ScHfRhZn in P4mm, #99 by PET-OMat-S (machine-learned potential) → lowest q = 0 optical phonon frequency ν_opt (minus sign if imaginary) 107.9 1/cm
Co₃Pd in P6₃/mmc, #194 by DFT (PBEsol) → lowest q = 0 optical phonon frequency ν_opt (minus sign if imaginary) 103.7 1/cm